crystal, space group, system, method, remark, result
Pd5Au6, "C2/m, No. 12", "Pt_Pd defect (next to 6 Au and 6 Pd), sublattice concentration 1/15", PBEsol, -, N(E) within ~0.4 eV of EF 0.795 states/eV per atom
MoPt3, "P4/mmm, No. 123", "neutral Pt_Mo defect, 36-atom supercell", r2SCAN, -, N(E) within ~0.4 eV of EF 0.793 states/eV per atom
ScZn2Ga2, I4/mmm, "(100) surface, 3.9 Å film", WC, -, WF 4.04 eV
ordered Sc0.875Al0.125N, "P2/m, No. 10", -, PBEsol, -, calculated highest occupied to lowest unoccupied eigenvalue gap 0.000 eV
(010) TiWB2 surface, "Pmc2_1, No. 26", 4.5 Å thin film, PBEsol, -, N(E) within ~0.2 eV of EF 0.550 states/eV per atom
Mo5Se8Te2, Cm, "sheet, 2 layers", rVV10, -, energy of cleavage 0.46 J/m2
AlB2PAs2, "Imm2, No. 44", "neutral P_As defect, 30-atom supercell", HSE06, -, calculated widest DOS gap near the Fermi level EF 1.369 eV; calculated highest occupied to lowest unoccupied eigenvalue gap 1.369 eV
FrRbK2Cl4, "P2/m, No. 10", -, r2SCAN, -, bulk elastic modulus 17 GPa
Ba6GaBi2, "P-62m, No. 189", -, SCAN, -, N(E) within ~0.4 eV of EF 0.995 states/eV per atom
InGe, P4/mmm, -, r2SCAN, "doubtful: the k-mesh, or the interpolation on it, may be too coarse", "mixing enthalpy (reference states: In and Ge, both in space group I4/mmm) 19.93 meV per atom"
MgCuIn4, I4/mcm, "Ag substituting for Mg, 1 in 4", HSE06, -, substitutional energy 0.08 eV
Sc3AlO, "Pm-3m, No. 221", "Ge_Al defect, sublattice concentration 1/8", BEEF-vdW, -, N(E) within ~0.4 eV of EF 0.701 states/eV per atom
CoCl3, P-31m, "sheet, 2 layers", HISS, -, electron affinity χ 4.81 eV
Nb2W2SeTe7, P3m1, "Bi substituting for Te (site 6 of 7), 1 in 21", rSCAN, -, N(E) within ~0.4 eV of EF 0.490 states/eV per atom
Ir2Cu3Al3, "P3m1, No. 156", -, SevenNet-0 (machine-learned potential), -, lowest zone-center optical phonon frequency (negative if imaginary) 42.41 cm^-1
(100) NbRh2Zn surface, "I4/mmm, No. 139", 4.0 Å thin film, r2SCAN, -, specific surface energy 2.31 J/m2
Ti2Fe3Pt4, "C2/m, No. 12", -, PBEsol+DMFT, -, largest long-lived d-shell local moment in the paramagnetic state 2.055 μ_B; max. instantaneous d moment 2.468 μ_B
InGa5N5As, Cm, "neutral N vacancy (site 1 of 5), 36-atom cell", SG4, -, N(E) within ~0.4 eV of EF 0.112 states/eV per atom
(11-20) Zr2PbC MAX phase surface, -, 5.1 Å thin film, HSE06, -, WF 3.18 eV
Pb2VO4, "I4/mmm, No. 139", -, PBEsol+DMFT, -, calculated bandgap energy 0.00 eV
TiTaRu4Al2, "P4/mmm, No. 123", "neutral V_Ti defect, 32-atom supercell, elemental reference states", SOGGA, doubtful: it includes the strain energy of another functional's geometry, ΔEf 5.48 eV
(100) Sc4CS3 surface, "I4/mmm, No. 139", 12.6 Å thin film, PBEsol, -, N(E) within ~0.2 eV of EF 0.422 states/eV per atom
In8GaSn6, "R-3, No. 148", -, PET-OMAD-S (machine-learned potential), -, lowest zone-center optical phonon frequency (negative if imaginary) 19.94 cm^-1
Mn3Rh2Se8, "C2/m, No. 12", -, HISS, not the ground state, largest local spin magnetic moment μ_spin 4.628 μ_B
(110) RhNiCuZn surface, "F-43m, No. 216", 6.1 Å thin film, HSE06, doubtful: it includes the strain energy of another functional's geometry, specific surface energy 1.14 J/m2
AgInBi, F-43m, "(110) surface, 9.6 Å film", r²SCAN+SOC, doubtful, N(E) within ~0.2 eV of EF 0.452 states/eV per atom
(110) CoPtZn2 surface, "Fm-3m, No. 225", 8.3 Å thin film, PBEsol, doubtful, spin polarisation in the vicinity of the Fermi level -63.12 %
CaOBr, "C2/m, No. 12", "sheet, layer count 1", rVV10, -, heat of formation -2.22 eV atom⁻¹
SrRuRhP2, "I-4m2, No. 119", "Hf_Sr defect, sublattice concentration 1/5", r2SCAN, doubtful: the cell's symmetry or starting geometry may have kept it from a lower structure, substitutional energy 3.73 eV
ordered In0.375Ga0.25Al0.375P, "Cm, No. 8", "Cd_In defect (site 2 of 3), sublattice concentration 1/6", HSE06, -, calculated widest DOS gap near the Fermi level EF 1.716 eV; calculated highest occupied to lowest unoccupied eigenvalue gap 0.000 eV
(11-20) RaCd2Sb2 surface, "P-3m1, No. 164", 12.0 Å thin film, HISS+SOC, -, E_vac − E_VBM 3.96 eV
Al8P5As3, Cm, "Si substituting for As (site 2 of 2), 8.33% Si", r2SCAN, -, calculated widest DOS gap near the Fermi level EF 1.900 eV; calculated highest occupied to lowest unoccupied eigenvalue gap 0.000 eV